Computed values

the gas-phase dissociation POBr3⁺ → PBr3⁺ + O by ωB97M-V//ωB97X-D3(BJ) (remark: not checked against measurements) → dissociation energy at 0 K 3.85 eV
clean (111) surface of platinum, trimethoxy(propyl)silane adsorbed, cell footprint 1.07 nm² by r2SCAN+rVV10 (remark: its electronic state is in doubt) → ΔE_ads for the molecularly adsorbed state (negative = stable) -1.49 eV
LuNiP in P6₃/mmc, No. 194, after r2SCAN structural relaxation by HSE06 → product of bulk resistivity and electron mean free path for current along a, with constant mean free path 19.4 ×10⁻¹⁶ Ω m², ρ₀λ product along c (constant mean free path approximation) 16.9 ×10⁻¹⁶ Ω m², resistivity-mean free path product ρλ in the constant-λ approximation (from the orientationally averaged conductivity) 18.5 ×10⁻¹⁶ Ω m²
anatase TiO₂, Ge incorporated on the Ti sublattice by r2SCAN → germanium Bader net charge at a total defect charge of +2 2.60 e, germanium Bader net charge at a total defect charge of 0 2.60 e
amorphous 2:2:1 indium-gallium-zinc oxide, O atom (bonded to 2 In and 1 Ga; to 3 In and 1 Ga without the defect; 3.64 Å from the defect) at interstitial H (charge -1; as a hydroxyl; nearest metals Ga at 2.5 Å, In at 2.7 Å, Ga at 3.2 Å, In at 3.2 Å and Ga at 3.5 Å) by HSE06 on r2SCAN geometries (remark: such values missed their lab check; a learned potential made the glass; it may ionize in a larger cell; metals trap two of the electrons, and in HSE06 such forms are almost never as stable as charge +1; includes a lasting rearrangement of the glass) → C_Q(¹⁷O) 4.99 MHz
AlBr₂Cl(ads) → AlBrCl(ads) + Br(ads) on Al-terminated Al₃Ti(110) by harmonic transition-state theory on r2SCAN+rVV10//rev-vdW-DF2 (remark: the same calculation in rev-vdW-DF2 missed its lab check on barriers) → log10 k_f(200 °C) in s⁻¹ 11.0, log10 k_f(300 °C) in s⁻¹ 11.2, log10 k_f(400 °C) in s⁻¹ 11.4, lg(k_rev/s⁻¹) at 300 °C, site-normalised, unit coverages 11.8, log10 of the reaction probability per gas-surface collision at 300 °C 0.0
Si(100)-(2×1), with one H on each dimer atom, carrying the product of Mo(CO)6 → Mo(CO)5* + CO, H2 adsorbed, cell footprint 1.18 nm² by transition-state theory on optB88-vdW//r2SCAN+rVV10 (remark: not checked against measurements) → k_B T² d ln k_des/dT for molecular desorption at 250 °C 0.01 eV, 150 °C rate constant for desorption as the intact molecule, as log10(k/s⁻¹) 11.9, 250 °C rate constant for desorption as the intact molecule, as log10(k/s⁻¹) 12.0, 350 °C rate constant for desorption as the intact molecule, as log10(k/s⁻¹) 12.0, 450 °C rate constant for desorption as the intact molecule, as log10(k/s⁻¹) 12.0
a-InGaZnO₄ at a low density of 5.53 g/cm³, O atom (bonded to 1 In and 2 Ga at 1.84 to 2.17 Å), quenched sample no. 1, free of defects by LAK on r2SCAN geometries (remark: such values missed their lab check; a learned potential made the glass) → C_Q(¹⁷O) 4.14 MHz
dangling bond on an As atom back-bonded to two Ga atoms close to the As-terminated GaAs(001)/Al₂O₃ interface, 0.7 Å beneath the top (001) surface of GaAs, As-terminated, in contact with Al₂O₃, interface 1 by HISS (remark: one site in one model; the same calculation in HSE06 failed its lab check on Si and SiC) → effective correlation energy U for defect charge q = 0 -0.36 eV
fluorinated cubic bixbyite In₂O₃(111) (initial bridging F density 3.4 nm⁻²) at an adsorbed HF coverage of 1.1 nm⁻², simulation cell with a 1.78 nm² cross-section parallel to the surface by rev-vdW-DF2//r2SCAN+rVV10 (remark: a rebuilt layer, which a real surface needn't reach) → vacuum-level shift ΔE_vac from the unmodified surface, with the slab-interior potential as reference -0.05 eV
amorphous SiO₂ terminated with free OH groups at 1.4 per nm², etch step (*O)2SiF2 + HF(g) + HF(g) → (*O)SiF3 + *OH + HF(g) (HF breaking the Si-O back bond, with a second HF as the proton's relay; once the site has reacted with 1 HF), Si center, neighbors before reaction F (1.58 Å), F (1.58 Å), O (1.59 Å) and O (1.60 Å), scission of the 1.60 Å bond, 1.45 nm² cell by r2SCAN+rVV10 (remark: one patch of a glass that a learned potential made; one site of one small amorphous model; the surface is metastable, as it has a lower form) → length of the newly formed Si–F bond in the product 1.57 Å, length of the newly formed O–H bond in the product 0.96 Å
gas-phase dissociative electron attachment e⁻ + TeCl(NMe2) → TeCl⁻ + NMe2 by PBE0-D3(BJ)//ωB97X-D3(BJ) (remark: not checked against measurements) → E_th (thermochemical, 0 K) -0.36 eV
reaction CH3CH2CH2CH* → CH3CH2CH2C* + H* on Si-terminated ZrSi2(021) (axes c < a < b) by optB88-vdW//rev-vdW-DF2 (remark: not checked against measurements) → reaction energy at infinite separation of the adsorbed species -0.23 eV
wurtzite AlN with 4.17% Mg and 4.17% Sn on the cation sublattice, fully relaxed, single Al₄₄Mg₂Sn₂N₄₈ SQS, single domain by PBEsol (remark: not checked against measurements) → e33 piezoelectric coefficient 1.60 C/m2, e31 piezoelectric coefficient -0.65 C/m2, e15 piezoelectric coefficient -0.36 C/m2, effective piezoelectric stress coefficient e31,f of a clamped film -1.15 C/m2
loss of one H atom from adsorbed CH₃O to the Co/Si-terminated CoSi(100) surface, leaving HCHO* and H* by RPBE//rev-vdW-DF2 → transition-state energy relative to the adsorbed reactant 0.80 eV
gas-phase reaction SiH3(OiPr) → SiH3(OH) + propene by transition-state theory on PBE0-D3(BJ) (remark: not checked against measurements) → log10 of the high-pressure-limit unimolecular rate constant k∞ in s⁻¹ at 200 °C -13.4, log10 of the high-pressure-limit unimolecular rate constant k∞ in s⁻¹ at 300 °C -8.7, log10 of the high-pressure-limit unimolecular rate constant k∞ in s⁻¹ at 400 °C -5.4
aqueous-phase attack of the H₂PO₄⁻ ion that cleaves the Si–N bond of Si(NH₂)₃-NHSiH₃ (a cluster representing silicon nitride), 1 M etchant, 3 more waters treated explicitly, associative channel by ωB97M-V/SMD//B3LYP-D4 (remark: this method missed its lab check; the change with temperature is unreliable; probably overstates the barrier, as another protonated group would leave first; ωB97M-V's Si-N barriers are far below those from measured etch rates) → ΔG‡(80 °C, largest rise from reactants or any earlier minimum, incl. off-path) 45.1 kJ/mol, log10 of the reaction rate per bond in 1/s from the Eyring equation at 80 °C with 1 M etchant 6.2, ΔG‡(160 °C, largest rise from reactants or any earlier minimum, incl. off-path) 57.5 kJ/mol, log10 of the reaction rate per bond in 1/s from the Eyring equation at 160 °C with 1 M etchant 6.0
gaseous Pd(PF3)2, name: bis(trifluorophosphine)palladium by PBE0-D3(BJ)//ωB97X-D3(BJ) (remark: not checked against measurements) → vertical ionization energy 9.20 eV, IP_ad 8.36 eV, EA_v 0.52 eV, electron affinity E(optimized neutral) − E(optimized anion) 0.83 eV, first VDE of the corresponding monoanion 1.14 eV
Al(acac) adsorbed on Al-terminated θ-CuAl2(001) precovered with 10.9 O per nm², 1.46 nm² cell, acac: acetylacetonate by RPBE//rev-vdW-DF2 (remark: the same calculation in rev-vdW-DF2 missed its lab check on clean surfaces; the surface itself rearranges; the layer rearranges into a lower form than its reference; may include a further rebuilding of the surface) → energy of formation from Al(s), CH₄(g), H₂O(g) and H₂(g) 3.97 eV, change in adsorption energy relative to the clean surface (positive = weaker binding) -1.32 eV
gallium zinc oxide (amorphous, 5 Ga per 1 Zn), Ga atom (bonded to 5 O; 3.98 Å from the defect) at an O vacancy holding one H (charge -1; as H on metal; the missing O was bonded to 3 Ga; nearest metals Ga at 1.5 Å, Ga at 1.7 Å, Ga at 2.1 Å, Ga at 3.2 Å and Ga at 3.4 Å) by r2SCAN (remark: such values missed their lab check; a learned potential made the glass; metals trap two of the electrons, and in HSE06 such forms are almost never as stable as charge +1) → NQCC C_Q for Ga-71 14.9 MHz, asymmetry parameter η of the electric field gradient tensor 0.86
gas-phase dissociative electron attachment e⁻ + AlMe3(SMe2) → AlMe2(SMe2)⁻ + CH3 by CCSD(T)//ωB97X-D3(BJ) (remark: not checked against measurements; a ground state's spin is unsure) → E_th (thermochemical, 0 K) 3.13 eV
InN in P6₃mc, No. 186, (0001) I2 intrinsic stacking fault, ε_zz = −3% (z ∥ plane normal), enthalpy at the corresponding fixed σ_zz by HSE06 on r2SCAN geometries → −eΔφ across the fault, going toward the cation face (φ = electrostatic potential) -0.332 eV
N_i in the W(110)-electrode/amorphous HfO₂/W(110)-electrode stack with 6.2 nm⁻² of excess O, 1.3 angstrom from the electrode's outer atomic plane at interface no. 1, 8.8×10¹³ per square centimetre by PBEsol (remark: one site in one model; includes a wider rearrangement of the stack; only its sign was checked against measurements) → Δφ_bn (positive if EWF rises) 0.10 eV
tetragonal (P42/nmc) Hf0.5Zr0.5O2 with Yb on 12.5% of the cation sites and compensating vacancies on 3.12% of the O sites, stress-free, one quasi-random Hf14Zr14Yb4O62 cell by r2SCAN+rVV10 (remark: not checked against measurements) → shortest cell edge in the pseudocubic setting 5.099 Å, intermediate pseudo-cubic cell parameter 5.101 Å, length of the longest pseudocubic cell edge 5.134 Å
bare RuAl(110), surface Ru atom (bonded to 6 Al and 4 Ru, and to Cl of the adsorbate; 0.1 Å above the adsorbate-free surface's top heavy atom) beside reacted HCl (split into Cl (on Al and Ru) and H (on Ru)), coverage 1.00 per nm² by r2SCAN+rVV10 (remark: other products may be lower) → min. Ru-Al bond distance 2.53 Å, longest Ru–Al bond length 2.67 Å, smallest bond length d(Ru–Ru) 2.90 Å, max. Ru-Ru bond distance 3.03 Å, d(Ru–Cl_ads) 2.48 Å
4-atom Ni nucleus on a W(110) substrate, most stable three-dimensional or standing geometry by r2SCAN+rVV10 → shortest Ni-Ni distance in the cluster 2.26 Å, shortest distance to a surface W atom 2.36 Å, Q_Bader of the cluster -1.11 e, net Hirshfeld spin moment of the cluster 1.3 Bohr magnetons, adhesion energy relative to the free cluster frozen in its supported geometry (positive = bound) 11.09 eV
the reaction NiCl2* + SiH3* → NiCl* + SiH3Cl* on Ni-terminated δ-Ni2Si(100) (axes b < a < c) by harmonic transition-state theory on rev-vdW-DF2 (remark: this method missed its lab check on barriers; further bonds break past the saddle) → base-10 logarithm of the per-site forward rate constant in s⁻¹ at 200 °C and unit coverages 1.6, base-10 logarithm of the per-site forward rate constant in s⁻¹ at 300 °C and unit coverages 3.7, base-10 logarithm of the per-site forward rate constant in s⁻¹ at 400 °C and unit coverages 5.1, lg(k_rev/s⁻¹) at 300 °C, site-normalised, unit coverages 6.9
hydrogen interstitial near the interface between monoclinic ZrO₂(001) and amorphous SiO₂, 0.9 Å into the amorphous SiO2 from interface 1, bonded to 1 O at charge +1, bonded to 1 Si at charge -1, Fermi level at the VBM of monoclinic ZrO2, against H2 molecules by HSE06 (remark: one site in one model; includes a wider rearrangement of the stack; not checked against measurements) → formation energy of the defect with charge q = -1 4.57 eV
Pca2_1 Hf₀.₅Zr₀.₅O₂:(Al,Sc) with 3.12% Al and 3.12% Sc on the cation sublattice and 1.56% charge-compensating V_O on the O sublattice, fully relaxed Hf₁₅Zr₁₅AlScO₆₃ supercell, one special quasi-random structure by r2SCAN+rVV10 (remark: not checked against measurements) → a-axis lattice constant 5.245 Å, unit-cell edge b 5.038 Å, lattice parameter c 5.070 Å
Cu + Nb system (two neutral atoms in free space), lowest-energy state found, zero impact parameter, as a function of c.m. collision energy by scalar-relativistic Hartree-Fock (remark: not checked against measurements) → internuclear separation at closest approach for E = 3 eV 1.949 Å, internuclear separation at closest approach for E = 10 eV 1.601 Å, internuclear separation at closest approach for E = 30 eV 1.310 Å, internuclear separation at closest approach for E = 100 eV 1.035 Å, internuclear separation at closest approach for E = 300 eV 0.810 Å, internuclear separation at closest approach for E = 1000 eV 0.605 Å
*CH₃NC(CH₃)O → *CH₃C(O)NCH₂ + *H over Ru(0001) by RPBE//rev-vdW-DF2 → transition-state energy relative to the adsorbed reactant 0.63 eV
V_O in a-In-Zn-O (In:Zn = 2:1), site-averaged by DD-PBE0 (remark: a learned potential made the glass; not checked against measurements; leaves out sites that trap nothing, so probably too deep for the whole film; some of its traps are shallow in r2SCAN, and may ionise in a larger cell) → transition level ε(0/2+) measured down from the CBM -0.25 eV, CTL (+2/0) depth from the CBM, including any downhill hop at each charge -0.34 eV, (+2/0) level depth below E_C, both charge states fixed at one site -0.07 eV